First-principles data

wurtzite AlN (P63mc), Ga on Al's site next to interstitial N, charge +2, spin 1/2, about C1 symmetry, nucleus: Al with 5 N at 1.85 to 2.27 Å, 1.94 Å from the atom with the most spin by r²SCAN on HSE06 geometries → quadrupole coupling constant CQ(²⁷Al) 16.7 MHz, atomic spin population (Voronoi partitioning) 0.011 electrons
corundum (alumina), Al-site Si next to Al-site Si (Si_Al–Si_Al), charge -1, spin 1/2, about C3 symmetry, nucleus: Al with 6 O at 1.84 to 2.03 Å, 3.16 Å from the atom with the most spin, mean of 3 alike by PBEsol on HSE06 geometries (remark: this charge is never the stable one) → quadrupole coupling constant CQ(²⁷Al) 2.37 MHz, atomic spin population (Voronoi partitioning) 0.003 electrons